Simulation summary

r2SCAN predicts that PtSi (Pnma) (MnP-type structure, axes b < a < c, in shear on (101) along [010], other stresses relaxed) (remark: in r2SCAN the structure is unstable, or nearly so, even before it's strained) has an elastic strain energy per atom at a shear strain of 1.4% of 0.6 meV atom⁻¹, an elastic strain energy per atom at a shear strain of 3.5% of 3.8 meV atom⁻¹, an elastic strain energy per atom at a shear strain of 7% of 14.7 meV atom⁻¹, an elastic strain energy per atom at a shear strain of 10.5% of 31.0 meV atom⁻¹, an elastic strain energy per atom at a shear strain of 12.2% of 40.7 meV atom⁻¹ and an elastic strain energy per atom at a shear strain of 14% of 50.9 meV atom⁻¹.
r2SCAN gives ZrC (Fm-3m, cubic) (in shear on (001) along [110], other stresses relaxed) an elastic strain energy per atom at a shear strain of 21% of 273.3 meV atom⁻¹, an elastic strain energy per atom at a shear strain of 24.5% of 356.6 meV atom⁻¹, an elastic strain energy per atom at a shear strain of 28% of 441.0 meV atom⁻¹ and an elastic strain energy per atom at a shear strain of 31.5% of 522.4 meV atom⁻¹.
r2SCAN predicts that BeSe (F-43m, cubic) (in shear on (111) along [11-2], other stresses relaxed) has an elastic strain energy per atom at a shear strain of 42% of 283.9 meV atom⁻¹, an elastic strain energy per atom at a shear strain of 43.8% of 302.1 meV atom⁻¹ and an elastic strain energy per atom at a shear strain of 44.6% of 311.2 meV atom⁻¹.
r2SCAN gives TiAl (P4/mmm, tetragonal) (L10 structure, in compression along [110], other stresses relaxed) (remark: past the first instability in r2SCAN) an E_strain at 26% compressive strain of 1186.1 meV atom⁻¹, an E_strain at 28% compressive strain of 1477.7 meV atom⁻¹ and an E_strain at 30% compressive strain of 1837.6 meV atom⁻¹.
r2SCAN predicts that NbC (Fm-3m, cubic) (in tension along [110], other stresses relaxed) (remark: past the first instability in r2SCAN) has a strain energy at 10% tensile strain of 141.0 meV atom⁻¹, a strain energy at 12.5% tensile strain of 207.9 meV atom⁻¹, a strain energy at 15% tensile strain of 281.6 meV atom⁻¹, a strain energy at 17.5% tensile strain of 358.7 meV atom⁻¹, a strain energy at 20% tensile strain of 437.0 meV atom⁻¹ and a strain energy at 22.5% tensile strain of 516.2 meV atom⁻¹.
r2SCAN gives NiSi (Pnma, orthorhombic) (MnP-type structure, axes b < a < c, in hydrostatic tension) a deformation energy at mean linear strain εm = 0.8% of 3.6 meV atom⁻¹, a deformation energy at mean linear strain εm = 2% of 22.0 meV atom⁻¹, a deformation energy at mean linear strain εm = 4% of 82.8 meV atom⁻¹ and a deformation energy at mean linear strain εm = 6% of 173.7 meV atom⁻¹.
r2SCAN gives WC (P-6m2, hexagonal) (WC-type structure, in uniaxial strain normal to (0001), lateral lattice held) (remark: past the first instability in r2SCAN) a strain energy at 33% tensile strain of 1799.6 meV atom⁻¹.
r2SCAN gives ZrN (Fm-3m, cubic) (in shear on (111) along [-1-12], other stresses relaxed) (remark: past the first instability in r2SCAN) an elastic strain energy per atom at a shear strain of 21% of 248.9 meV atom⁻¹, an elastic strain energy per atom at a shear strain of 22.8% of 284.1 meV atom⁻¹, an elastic strain energy per atom at a shear strain of 24.5% of 315.5 meV atom⁻¹, an elastic strain energy per atom at a shear strain of 26.2% of 347.5 meV atom⁻¹ and an elastic strain energy per atom at a shear strain of 28% of 378.0 meV atom⁻¹.
r2SCAN gives ScN (Fm-3m, cubic) (in tension along [110], other stresses relaxed) (remark: past the first instability in r2SCAN) a strain energy at 37.5% tensile strain of 932.7 meV atom⁻¹.
r2SCAN gives Cu (Fm-3m) (in shear on (110) along [001], other stresses relaxed) (remark: past the first instability in r2SCAN) an elastic strain energy per atom at a shear strain of 17.5% of 91.7 meV atom⁻¹.
r2SCAN predicts that a periodically ordered alloy containing 1 Te_N per 8 N lattice sites in AlN (P63mc, hexagonal) (wurtzite structure, neutral Al8N7Te cell of symmetry P3m1, in tension along [0001], other stresses relaxed) (remark: the structure may change to another form before the highest stress) has a strain energy at 9.4% tensile strain of 92.0 meV atom⁻¹, a strain energy at 10% tensile strain of 62.4 meV atom⁻¹, a strain energy at 12.5% tensile strain of 92.8 meV atom⁻¹, a strain energy at 15% tensile strain of 130.3 meV atom⁻¹, a strain energy at 17.5% tensile strain of 173.0 meV atom⁻¹ and a strain energy at 19% tensile strain of 199.9 meV atom⁻¹.
r2SCAN gives HfC (Fm-3m) (in tension along [110], other stresses relaxed) a strain energy at 15% tensile strain of 312.3 meV atom⁻¹.
r2SCAN gives TiSi2 (Cmcm) (C49 structure, axes a < c < b, in tension along [100], other stresses relaxed) a strain energy at 1% tensile strain of 1.1 meV atom⁻¹, a strain energy at 2.5% tensile strain of 6.6 meV atom⁻¹, a strain energy at 5% tensile strain of 25.1 meV atom⁻¹, a strain energy at 7.5% tensile strain of 53.6 meV atom⁻¹, a strain energy at 10% tensile strain of 90.2 meV atom⁻¹ and a strain energy at 12.5% tensile strain of 133.2 meV atom⁻¹.
r2SCAN gives RuSi (Pm-3m, cubic) (in compression along [111], other stresses relaxed) (remark: past the first instability in r2SCAN) an E_strain at 24% compressive strain of 2137.9 meV atom⁻¹, an E_strain at 26% compressive strain of 2746.7 meV atom⁻¹, an E_strain at 28% compressive strain of 3475.6 meV atom⁻¹ and an E_strain at 30% compressive strain of 4345.2 meV atom⁻¹.
r2SCAN gives a periodically ordered alloy containing 1 Al_Ge per 16 Ge lattice sites in Ge (Fd-3m, cubic) (neutral Ge15Al cell of symmetry F-43m, in shear on (111) along [11-2], other stresses relaxed) an elastic strain energy per atom at a shear strain of 1.4% of 0.5 meV atom⁻¹, an elastic strain energy per atom at a shear strain of 3.5% of 3.0 meV atom⁻¹, an elastic strain energy per atom at a shear strain of 7% of 11.9 meV atom⁻¹, an elastic strain energy per atom at a shear strain of 10.5% of 26.4 meV atom⁻¹, an elastic strain energy per atom at a shear strain of 14% of 46.1 meV atom⁻¹ and an elastic strain energy per atom at a shear strain of 17.5% of 70.5 meV atom⁻¹.
r2SCAN predicts that BAs (F-43m, cubic) (in compression along [110], other stresses relaxed) has an E_strain at 0.8% compressive strain of 0.9 meV atom⁻¹, an E_strain at 2% compressive strain of 5.7 meV atom⁻¹, an E_strain at 4% compressive strain of 23.8 meV atom⁻¹, an E_strain at 6% compressive strain of 55.9 meV atom⁻¹, an E_strain at 8% compressive strain of 104.0 meV atom⁻¹ and an E_strain at 10% compressive strain of 169.9 meV atom⁻¹.
r2SCAN gives KTaO3 (Pm-3m) (cubic perovskite structure, in shear on (001) along [110], other stresses relaxed) an elastic strain energy per atom at a shear strain of 1.4% of 0.8 meV atom⁻¹ and an elastic strain energy per atom at a shear strain of 3.5% of 5.2 meV atom⁻¹.
r2SCAN predicts that V2AlC (P63/mmc) (MAX-phase structure, in shear on (10-10) along [-12-10], other stresses relaxed) has an elastic strain energy per atom at a shear strain of 21% of 198.4 meV atom⁻¹, an elastic strain energy per atom at a shear strain of 24.5% of 260.9 meV atom⁻¹, an elastic strain energy per atom at a shear strain of 26.2% of 292.7 meV atom⁻¹ and an elastic strain energy per atom at a shear strain of 28% of 323.6 meV atom⁻¹.
r2SCAN gives CuI (F-43m, cubic) (in shear on (111) along [-1-12], other stresses relaxed) an elastic strain energy per atom at a shear strain of 1.4% of 0.2 meV atom⁻¹, an elastic strain energy per atom at a shear strain of 3.5% of 1.2 meV atom⁻¹, an elastic strain energy per atom at a shear strain of 7% of 5.1 meV atom⁻¹, an elastic strain energy per atom at a shear strain of 10.5% of 11.8 meV atom⁻¹, an elastic strain energy per atom at a shear strain of 14% of 21.6 meV atom⁻¹ and an elastic strain energy per atom at a shear strain of 17.5% of 34.7 meV atom⁻¹.
r2SCAN predicts that a periodically ordered alloy containing 1 N_Si per 16 Si lattice sites in Si (Fd-3m, cubic) (neutral Si15N cell of symmetry R3m, in tension along [111], other stresses relaxed) (remark: run without spin, though a magnetic state lies lower at the highest stress; the cell distorts with no load, and only one orientation of that was followed) has a strain energy at 1% tensile strain of 0.9 meV atom⁻¹, a strain energy at 2.5% tensile strain of 5.6 meV atom⁻¹, a strain energy at 5% tensile strain of 22.0 meV atom⁻¹, a strain energy at 7.5% tensile strain of 48.2 meV atom⁻¹, a strain energy at 10% tensile strain of 83.1 meV atom⁻¹ and a strain energy at 12.5% tensile strain of 125.2 meV atom⁻¹.
r2SCAN gives ZrB2 (P6/mmm, hexagonal) (AlB2-type structure, in tension along [2-1-10], other stresses relaxed) (remark: past the first instability in r2SCAN) a strain energy at 27.5% tensile strain of 724.2 meV atom⁻¹, a strain energy at 30% tensile strain of 813.6 meV atom⁻¹ and a strain energy at 32.5% tensile strain of 901.2 meV atom⁻¹.